Simulation summary

1. Al3Au2Hf2IrZr (Amm2): DFT-r2SCAN minimum gold–aluminum bond distance d_min 2.60 Å, minimum iridium–aluminum bond distance d_min 2.60 Å, minimum hafnium–iridium bond distance d_min 2.73 Å, minimum zirconium–iridium bond distance d_min 2.78 Å
2. F7NpRb3 (Cm): DFT-r2SCAN minimum neptunium–fluorine bond distance d_min 2.21 Å, minimum rubidium–fluorine bond distance d_min 2.73 Å
3. Cu3S2 (R32): DFT-r2SCAN minimum copper–sulfur bond distance d_min 2.32 Å
4. B5Cu3Pt9 (P-62m): DFT-r2SCAN minimum platinum–boron bond distance d_min 2.20 Å, minimum platinum–copper bond distance d_min 2.54 Å